First-principles data

formula  space group  functional  remark  energy of mixing from TaAl3 and TaCo3 in the I4/mmm structure [meV/atom]  Poisson's ratio (Hill average)  longitudinal speed of sound in a polycrystal [km/s]  transverse speed of sound in a polycrystal [km/s]  elastic Debye temperature [K]
Ta2Al5Co  Cmmm, No. 65  PBEsol  not the ground state  127.6  0.267  5.718  3.223  431.4
Ta2AlCo5  C222, No. 21  PBEsol  -  -46.69  0.370  5.215  2.366  344.8